With PBEsol+DMFT, we obtain for rhombohedral NiSrH$_6$ (R$\bar{3}$m) a largest long-lived d-shell local moment in the paramagnetic state of 0.013 μ_B and a max. d-shell μ$_{inst}$ of 0.987 μ_B. Calculations on NbV2Cr (C2/m) with PBEsol yield an aggregate shear-wave velocity V$_S$ of 2.038 km s⁻¹ and a Θ$_D$ (elastic) of 288.3 K. With r2SCAN, we obtain for monoclinic In$_2$Ba$_3$Sb$_4$ (C2/m) an atomic volume of 37.2 Å³ per atom. Calculations on a neutral vacant sulfur site (VS) (site 3 of 4) in monoclinic SnTi$_2$TaS$_8$ (C2/m) (24-atom cell, from the pure elements) with HSE06+D3(BJ) (remark: doubtful: it includes the strain energy of another functional's geometry) yield an energy of formation of 2.18 eV. With r²SCAN+SOC, we obtain for a neutral vacant gallium site (VGa) in hexagonal Bi$_3$Ga$_3$Zr$_{10}$ (P$\bar{6}$2m) (32-atom cell) a density of electronic states g(E) within roughly 0.4 eV on either side of the Fermi level of 0.707 states/eV per atom. With r2SCAN, we obtain for the (010) surface plane of orthorhombic MoTa$_2$Ti (Immm) (6.9 Å film) a density of electronic states g(E) within roughly 0.2 eV on either side of the Fermi level of 1.160 states/eV per atom. With rev-vdW-DF2, we obtain for a sheet of Cu2MoCl6 (R-3) (2 layers) a work function Φ of 5.82 eV. Calculations on a neutral Zr vacancy (site 2 of 4) in Hf4Zr4CN7 (Cm) (48-atom cell) with r2SCAN yield a density of electronic states g(E) within roughly 0.4 eV on either side of the Fermi level of 0.250 states/eV per atom. With HISS, we obtain for the (11$\bar{2}$0) surface plane of rhombohedral GaIn$_3$Te$_4$ (R$\bar{3}$m) (6.4 Å film) a work function Φ of 4.37 eV. With PBEsol, we obtain for the (100) surface plane of orthorhombic MgCa$_2$S$_3$ (Immm) (11.6 Å film) an electron affinity of 2.80 eV. With TM, we obtain for tetragonal YGe$_2$TaO$_8$ (I$\bar{4}$m2) a computed maximum gap around the Fermi energy of 3.740 eV and a computed energy gap between occupied and unoccupied states of 3.740 eV. With r2SCAN, we obtain for the (100) surface plane of tetragonal AgPd$_2$Ti$_2$ (P4/mbm) (14.8 Å film) a surface formation energy of 1.96 J m⁻².